According to MACE-MPA-0 (machine-learned potential), Na3LiMn2Br4Cl4 in Pm has a polycrystalline transverse sound velocity of 1.722 km s⁻¹ and a Debye temperature (elastic) of 191.6 K. According to r2SCAN, Zr3Te2Se in Cmcm has a polycrystalline transverse sound velocity of 2.853 km s⁻¹ and a Debye temperature (elastic) of 332.3 K. According to r2SCAN, Hf3Sc3Ru4Ga2 in I4/mmm has a polycrystalline transverse sound velocity of 2.884 km s⁻¹ and a Debye temperature (elastic) of 370.2 K. At the MACE-MPA-0 (machine-learned potential) level, Zr4Se3S in I4mm shows a polycrystalline transverse sound velocity of 2.527 km s⁻¹ and a Debye temperature (elastic) of 303.8 K. According to MACE-MPA-0 (machine-learned potential), Mg2GaAlIn2O8 in Cm has a polycrystalline transverse sound velocity of 3.691 km s⁻¹ and a Debye temperature (elastic) of 541.9 K. At the PET-OMAD-S (machine-learned potential) level, Nb4Cu8Al3Ga in I4/mmm shows a polycrystalline transverse sound velocity of 2.569 km s⁻¹ and a Debye temperature (elastic) of 359.3 K. According to PET-OMAD-S (machine-learned potential), RbCdBiBr2Cl4 in C2 has a polycrystalline transverse sound velocity of 1.101 km s⁻¹ and a Debye temperature (elastic) of 113.2 K. At the r2SCAN level, Ti4Rh4As3P in P-43m shows a polycrystalline transverse sound velocity of 2.945 km s⁻¹ and a Debye temperature (elastic) of 386.7 K. According to PBEsol, CoCu3Al4 in P4/mmm has a polycrystalline transverse sound velocity of 3.424 km s⁻¹ and a Debye temperature (elastic) of 490.3 K. At the PBEsol level, Ta4Nb3W3 in Amm2 shows a polycrystalline transverse sound velocity of 2.136 km s⁻¹ and a Debye temperature (elastic) of 278.9 K. According to PET-MAD-S 1.6 (machine-learned potential), Hf4Zr2S3 in P-1 has a polycrystalline transverse sound velocity of 2.760 km s⁻¹ and a Debye temperature (elastic) of 338.6 K. At the MACE-MPA-0 (machine-learned potential) level, Zr3Co3ZnHg2 in Amm2 shows a polycrystalline transverse sound velocity of 2.083 km s⁻¹ and a Debye temperature (elastic) of 271.1 K. According to MACE-MPA-0 (machine-learned potential), Ni3AlZn2Ga in C2/m has a polycrystalline transverse sound velocity of 2.635 km s⁻¹ and a Debye temperature (elastic) of 369.3 K. According to PBEsol, MnPd4Cu4 in I4/mmm has a polycrystalline transverse sound velocity of 2.502 km s⁻¹ and a Debye temperature (elastic) of 355.1 K. According to MACE-MPA-0 (machine-learned potential), PdFe3CuNi2 in P1 has a polycrystalline transverse sound velocity of 2.640 km s⁻¹ and a Debye temperature (elastic) of 381.9 K. At the MEAM (force field) level, Cr2Co3Ni3 in Fmmm shows a polycrystalline transverse sound velocity of 3.017 km s⁻¹ and a Debye temperature (elastic) of 451.5 K. According to PBEsol, NbPdGe in Pnma has a polycrystalline transverse sound velocity of 2.675 km s⁻¹ and a Debye temperature (elastic) of 358.4 K. According to PET-OMAD-S (machine-learned potential), BaCa4Te3Se2 in Cm has a polycrystalline transverse sound velocity of 2.349 km s⁻¹ and a Debye temperature (elastic) of 247.5 K. At the PET-OMAD-S (machine-learned potential) level, Sr3Pd3Ga2Sn in Amm2 shows a polycrystalline transverse sound velocity of 1.844 km s⁻¹ and a Debye temperature (elastic) of 219.2 K. At the MACE-MPA-0 (machine-learned potential) level, Cr6FeCoB4 in Amm2 shows a polycrystalline transverse sound velocity of 4.614 km s⁻¹ and a Debye temperature (elastic) of 727.3 K. At the PET-OMat-S (machine-learned potential) level, Fe13InGa2 in Amm2 shows a polycrystalline transverse sound velocity of 2.490 km s⁻¹ and a Debye temperature (elastic) of 358.1 K. According to PBEsol, Fe8Ir in I4/mmm has a polycrystalline transverse sound velocity of 3.111 km s⁻¹ and a Debye temperature (elastic) of 458.9 K. According to MACE-MPA-0 (machine-learned potential), Cs3RbNa2As2 in P3m1 has a polycrystalline transverse sound velocity of 1.226 km s⁻¹ and a Debye temperature (elastic) of 115.9 K. According to PET-OMat-S (machine-learned potential), Ta2NiPd11Al2 in I4/mmm has a polycrystalline transverse sound velocity of 2.643 km s⁻¹ and a Debye temperature (elastic) of 356.9 K. According to PBEsol, MnCo4 in I4/m (remark: doubtful) has a polycrystalline transverse sound velocity of 3.863 km s⁻¹ and a Debye temperature (elastic) of 585.1 K. At the SevenNet-0 (machine-learned potential) level, ZrTi3Au4In8 in I4/mmm shows a polycrystalline transverse sound velocity of 1.139 km s⁻¹ and a Debye temperature (elastic) of 141.4 K. At the r2SCAN level, CdInGaGeN4 in I-4 shows a polycrystalline transverse sound velocity of 3.381 km s⁻¹ and a Debye temperature (elastic) of 475.1 K. According to SevenNet-l3i5 (machine-learned potential), CsK3Sc2In2O8 in C2/m has a polycrystalline transverse sound velocity of 3.025 km s⁻¹ and a Debye temperature (elastic) of 403.9 K. At the PET-OMAD-S (machine-learned potential) level, Ag6Au2Al in Immm shows a polycrystalline transverse sound velocity of 1.764 km s⁻¹ and a Debye temperature (elastic) of 232.4 K. According to PBEsol, Nb2VW9 in Immm has a polycrystalline transverse sound velocity of 2.798 km s⁻¹ and a Debye temperature (elastic) of 371.7 K. At the r2SCAN level, Li2ZnSiS2Te2 in C2 shows a polycrystalline transverse sound velocity of 2.237 km s⁻¹ and a Debye temperature (elastic) of 259.8 K. According to SevenNet-0 (machine-learned potential), Sr4Ni4Sn7Si in Cm has a polycrystalline transverse sound velocity of 1.640 km s⁻¹ and a Debye temperature (elastic) of 190.4 K.